Computed values

At the GGA-PBEsol level, IrO2 [P42/mnm] shows a ρλ product along [001] of 15.46 10⁻¹⁶ Ω m².
According to r²SCAN, Hf2TiCN2 [P-3m1] (cell parameters taken from Hf2ZrCN2) has a ρλ product along [001] of 12.64 10⁻¹⁶ Ω m².